Crystal	Space group	Method	Calculated band gap [eV]
Sn2Ge2SSe3	I4/mmm	HSE06	0.00